Simulation summary

beta-Ga$_2$O$_3$, sulfur–magnesium defect pair (S$_{O}$–Mg$_{Ga}$), charge +3, at a 6-fold site of Ga and a 3-fold site of O, C1 symmetry, atom: the defect's S, with 2 O, 1 Ga and 1 Mg as neighbours
functional: DFT-r2SCAN
single-atom (Einstein) wavenumber (stiffest axis, with all other atoms held): 550 cm-1
single-atom (Einstein) wavenumber (middle axis, with all other atoms held): 520 cm-1
single-atom (Einstein) wavenumber (softest axis, with all other atoms held): 397 cm-1

alpha-quartz SiO$_2$, fluorine–aluminum defect pair (F$_{i}$–Al$_{Si}$), charge -1, C1 symmetry, atom: the defect's Al, with 4 O as neighbours
functional: PBEsol at r2SCAN's lattice
single-atom (Einstein) wavenumber (stiffest axis, with all other atoms held): 591 cm-1

4H-SiC (P6$_3$mc, hexagonal), boron on the carbon site, 4H polytype, charge +1, C3v symmetry, atom: the defect's B, with 4 Si as neighbours
functional: PBEsol at r2SCAN's lattice
remark: may depend on the cell's size and k-points
single-atom (Einstein) wavenumber (stiffest axis, with all other atoms held): 754 cm-1

h-BN, vacancy–carbon defect pair (V$_{B}$–C$_{B}$), at the measured lattice, charge -1, Cs symmetry, atom: the defect's C, with 3 N as neighbours
functional: DFT-r2SCAN
single-atom (Einstein) wavenumber (stiffest axis, with all other atoms held): 1329 cm-1
single-atom (Einstein) wavenumber (middle axis, with all other atoms held): 1042 cm-1
single-atom (Einstein) wavenumber (softest axis, with all other atoms held): 682 cm-1

zinc-blende GaAs (F-43m), Mg on Ga's site next to Si on Ga's site, charge 0, Cs symmetry, atom: the defect's Si, with 4 As as neighbours
functional: DFT-r2SCAN
single-atom (Einstein) wavenumber (stiffest axis, with all other atoms held): 357 cm-1
single-atom (Einstein) wavenumber (middle axis, with all other atoms held): 343 cm-1
single-atom (Einstein) wavenumber (softest axis, with all other atoms held): 335 cm-1

baddeleyite (ZrO$_2$), silicon on the zirconium site, charge -1, C1 symmetry, atom: the defect's Si, with 3 O as neighbours
functional: DFT-r2SCAN
single-atom (Einstein) wavenumber (stiffest axis, with all other atoms held): 575 cm-1
single-atom (Einstein) wavenumber (middle axis, with all other atoms held): 500 cm-1
single-atom (Einstein) wavenumber (softest axis, with all other atoms held): 446 cm-1

α-Al$_2$O$_3$, oxygen–yttrium defect pair (O$_{i}$–Y$_{Al}$), charge 0, C1 symmetry, atom: the defect's O, with 1 O, 1 Al and 1 Y as neighbours
functional: DFT-r2SCAN
single-atom (Einstein) wavenumber (stiffest axis, with all other atoms held): 873 cm-1
single-atom (Einstein) wavenumber (middle axis, with all other atoms held): 644 cm-1
single-atom (Einstein) wavenumber (softest axis, with all other atoms held): 388 cm-1

diamond-cubic Ge (Fd-3m), interstitial F, at the measured lattice, charge -1, Td symmetry, atom: the defect's F, with 10 Ge as neighbours
functional: RPBE
remark: the cell may be too small; may depend on the cell's size and k-points
single-atom (Einstein) wavenumber (stiffest axis, with all other atoms held): 204 cm-1